Simulation summary

r2SCAN+rVV10 run on Tl2PaBr4F2 (C2/m) finished: nearest-neighbour bond length d(Pa–F) = 2.09 angstrom, nearest-neighbour bond length d(Pa–Br) = 2.85 angstrom, nearest-neighbour bond length d(Tl–F) = 2.96 angstrom
DFT (r2SCAN) run on Y3GeSe2 (P-3m1) finished: imaginary part of the interband dielectric function at 3 eV = 7.4, imaginary part of the interband dielectric function at 5 eV = 6.4
DFT (r2SCAN) run on rhombohedral PtRh6Ba3B2 (R-3m, rhombohedral) finished: atomic volume = 17.6 A^3/atom
r2SCAN+SOC run on monoclinic C12H8Ca2O6 (P2_1/c, monoclinic) finished: bandgap (r2SCAN, SOC included) = 2.82 eV
DFT (r2SCAN) run on Al2VS4 (C2/m) finished: elastic constant C46 = -13.7 GPa
DFT (r2SCAN) run on rhombohedral Sc8GeP3Se4 (R-3m, rhombohedral) finished: resistivity × MFP, worst axis = 24.6 ×10⁻¹⁶ Ω m²
hybrid DFT (HSE06) run on CaEuPBr (R3m) finished: computed band gap E_g = 1.23 eV
DFT (r2SCAN) run on monoclinic EuNaO2 (C2/c, monoclinic) finished: E_form = -2.57 eV/atom
DFT (r2SCAN) run on monoclinic Zn5Au4Ag2 (P2/m, monoclinic) finished: density of states at the Fermi level = 0.24 per eV per atom
DFT (r2SCAN) run on cubic Sn6Rh7Ca4 (Im-3m, cubic) finished: small-sphere absorption in water over the 400–700 nm range = 19 μm²/μm³, small-sphere absorption in water over the 700–1350 nm range = 5.5 μm²/μm³
r2SCAN+rVV10 run on monoclinic Tl6Cs11Cl29 (C2/m, monoclinic) finished: nearest-neighbour bond length d(Tl–Cl) = 2.48 angstrom, nearest-neighbour bond length d(Cs–Cl) = 3.41 angstrom
DFT (r2SCAN) run on tetragonal AlPd6Mn (P4/mmm, tetragonal) finished: d(log moment)/d(log volume) = 0.37, hydrostatic bulk modulus = 171 GPa